Relaxed structures from a DFT study of the aqueous equilibrium [ScF2(H2O)4]⁺ ⇌ [ScF2(OH)(H2O)3] + H⁺

They can include metastable forms and fragments. Learned potentials proposed many of the starting structures.

A dissolved species (2 F, 7 H, 4 O and 1 Sc atoms, singlet), relaxed in B3LYP-D4 in a continuum of water:
14
pbc="F F F"
Sc -0.211 -0.171 0.904
F -1.613 0.726 1.905
F -0.527 -2.016 1.443
O 1.11 -1.087 -0.704
O 0.204 1.715 -0.3
O 1.328 0.323 2.052
O -1.78 -0.394 -0.76
H -1.478 -0.576 -1.664
H 2.186 -0.117 1.989
H 0.908 -1.981 -1.023
H -0.093 1.783 -1.222
H -2.474 0.279 -0.848
H 1.102 2.082 -0.28
H 1.338 -0.568 -1.492

A dissolved species (2 F, 5 H, 3 O and 1 Sc atoms, singlet), relaxed in B3LYP-D4 in a continuum of water:
11
pbc="F F F"
Sc 0.179 -0.103 0.069
F 1.397 -1.292 -0.848
F 0.23 0.517 1.897
O -1.282 0.517 -1.061
O 1.611 1.543 -0.381
O -0.819 -1.937 0.843
H -1.607 -1.84 1.402
H -1.987 1.128 -0.805
H 1.881 1.684 -1.304
H -1.032 -2.642 0.209
H 1.428 2.426 -0.021

A dissolved species (2 F, 9 H, 5 O and 1 Sc atoms, singlet), relaxed in B3LYP-D4 in a continuum of water:
17
pbc="F F F"
Sc 0.113 0.333 0.411
F 2.102 0.133 0.226
F 0.062 1.909 1.554
O -1.554 -0.682 1.01
O 0.807 1.753 -1.324
O -1.783 1.222 -0.68
O 0.122 -1.198 -1.294
O 0.921 -0.835 2.268
H 0.525 -1.656 2.601
H 0.365 1.778 -2.187
H -1.848 1.155 -1.646
H -0.442 -1.98 -1.188
H -1.529 -1.411 1.642
H -2.406 0.562 -0.325
H 1.723 1.483 -1.5
H 0.973 -1.522 -1.628
H 1.847 -1.044 2.061

A dissolved species with 12 outer waters (2 F, 31 H, 16 O and 1 Sc atoms, singlet), relaxed in B3LYP-D4 in a continuum of water:
50
pbc="F F F"
Sc 0.48 -0.742 -0.826
F 1.463 -2.373 -1.181
F 0.412 -0.189 -2.721
O 2.293 0.609 -0.573
O -1.414 -1.417 -0.641
O -0.501 1.215 -0.091
O 0.917 -1.198 1.319
H 2.215 1.099 0.276
H 2.416 1.323 -1.266
H -1.566 -2.384 -0.627
H -1.238 0.964 0.519
H 0.126 1.738 0.461
H 1.858 -1.407 1.578
H 0.55 -0.611 2.025
O -3.293 0.042 -1.958
H -2.856 0.905 -2.111
H -2.598 -0.518 -1.516
O -4.788 0.621 0.262
H -4.323 0.441 -0.597
H -5 1.566 0.24
O -1.867 2.532 -2.088
H -2.323 3.322 -1.761
H -1.354 2.185 -1.32
O 1.436 2.073 1.645
H 1.633 2.97 1.954
H 0.932 1.631 2.364
O -2.374 -0.059 1.462
H -3.271 0.244 1.195
H -2.1 -0.707 0.752
O -0.274 0.466 3.117
H -0.373 0.171 4.034
H -1.152 0.338 2.682
O 3.422 -1.878 1.959
H 3.953 -1.55 1.189
H 3.764 -1.396 2.728
O 2.621 2.547 -2.382
H 2.669 3.412 -1.948
H 1.78 2.562 -2.911
O -0.197 -3.702 1.911
H 0.163 -2.806 1.714
H -0.725 -3.587 2.716
O 0.321 2.224 -3.799
H -0.455 2.561 -3.302
H 0.35 1.279 -3.517
O -1.681 -4.246 -0.339
H -1.195 -4.129 0.514
H -2.579 -4.506 -0.083
O 4.57 -0.941 -0.331
H 5.341 -0.362 -0.236
H 3.809 -0.334 -0.492

A dissolved species with 12 outer waters (2 F, 35 H, 18 O and 1 Sc atoms, singlet), relaxed in B3LYP-D4 in a continuum of water:
56
pbc="F F F"
Sc 0.964 0.423 -0.742
F 2.59 -0.781 -0.65
F 1.121 2.031 -1.888
O 2.398 1.624 0.555
O -0.851 -0.456 -1.218
O -0.503 1.835 0.309
O 0.572 -0.739 1.207
H 3.002 1.109 1.133
H 2.058 2.401 1.052
H -0.704 -1.384 -1.458
H -1.046 1.398 1.004
H -0.063 2.592 0.763
H 1.232 -1.011 1.89
H -0.24 -0.473 1.695
O 1.796 -3.052 -1.873
H 2.27 -2.342 -1.388
H 1.065 -3.272 -1.255
O 1.337 -0.437 -2.954
H 0.531 -0.232 -3.472
H 1.358 -1.412 -2.867
O 1.036 5.822 -0.224
H 0.582 5.342 -0.965
H 0.45 6.562 -0.001
O 1.558 -4.302 2.273
H 0.965 -4.054 1.519
H 2.284 -4.803 1.872
O 4.084 -0.356 1.532
H 3.57 -0.861 2.197
H 3.682 -0.643 0.682
O -0.009 -3.323 0.255
H -0.988 -3.457 0.231
H 0.116 -2.39 0.541
O -1.28 0.389 -3.724
H -1.849 -0.255 -4.17
H -1.259 0.101 -2.768
O -0.114 4.328 -2.194
H -1.05 4.173 -1.996
H 0.321 3.444 -2.077
O 2.269 -1.801 3.075
H 2.068 -2.749 2.859
H 2.023 -1.675 4.003
O -1.813 0.234 2.128
H -2.266 0.412 2.964
H -2.474 -0.167 1.503
O -2.756 -3.551 0.148
H -3.141 -3.895 0.967
H -2.989 -2.586 0.136
O -3.1 -0.856 0.071
H -2.265 -0.647 -0.457
H -3.844 -0.416 -0.399
O -5.221 0.396 -1.236
H -5.015 1.329 -1.407
H -5.372 0.018 -2.117
O 1.019 3.77 1.528
H 0.849 4.053 2.438
H 1.038 4.593 0.97
